{"compound": "Si₄O₅N₂ film on the Si(001) substrate", "system": "Si atom (bonded to 1 O at 1.68 Å and 3 Si at 2.33 to 2.44 Å; bonded to the added O; 0.9 Å into the Si from the interface) at a Si dangling bond (backed by three Si, a model of the Pb1 centre) with added O (charge +1; 0.5 Å into the Si from the interface) in a stack", "method": "HSE06 ΔSCF", "remark": "atoms' shifts narrowly missed their lab check; one small model of the interface; the frozen core made Si's shifts 12% too large in test molecules", "core-level Si 2p binding-energy shift (relative to the same atom without the defect) [eV]": 1.59}
{"compound": "SiO₂ film on the Si(001) substrate", "system": "Si atom (bonded to 3 Si at 2.28 to 2.33 Å; 2.7 Å from the defect's centre; 2.2 Å into the Si from the interface) at C on Si's site with added H (charge -1; 3.8 Å into the Si from the interface) in a stack", "method": "r2SCAN ΔSCF on HSE06 geometries", "remark": "atoms' shifts narrowly missed their lab check; one small model of the interface; the frozen core made Si's shifts 12% too large in test molecules", "core-level Si 2p binding-energy shift (relative to the mean line inside the Si without the defect) [eV]": -1.59}
{"compound": "bilayer of a-HfO₂ on top of a-SiO₂", "system": "Si atom (bonded to 4 O at 1.61 to 1.66 Å; bonded to the added O; 0.9 Å into the amorphous SiO2 from the interface) at interstitial O (charge -2; 0.3 Å into the amorphous SiO2 from the interface) in a stack", "method": "PBEsol ΔSCF on HSE06 geometries", "remark": "atoms' shifts narrowly missed their lab check; one small model of the interface; includes a wider rearrangement of the stack; atoms move off their sites; the frozen core made Si's shifts 12% too large in test molecules", "core-level Si 2p binding-energy shift (relative to the mean line inside the amorphous SiO2 without the defect) [eV]": -0.40, "initial-state part of the Si 2p shift (relative to the mean line inside the amorphous SiO2 without the defect) [eV]": -0.12, "final-state (screening) part of the Si 2p shift (relative to the mean line inside the amorphous SiO2 without the defect) [eV]": -0.28}
{"compound": "Si(001)/SiO₂/Hf₀.₅Zr₀.₅O₂ stack", "system": "Si atom (bonded to 4 Si at 2.34 to 2.35 Å; 2.7 Å from the defect's centre; 7.1 Å into the Si from the Si/SiO2 interface at the channel's lower face) at interstitial H (charge -1; 7.4 Å into the Si from the Si/SiO2 interface at the channel's lower face) in a stack", "method": "HSE06 ΔSCF", "remark": "atoms' shifts narrowly missed their lab check; one small model of the interface; the frozen core made Si's shifts 12% too large in test molecules", "core-level Si 2p binding-energy shift (relative to the mean line inside the Si without the defect) [eV]": -0.45}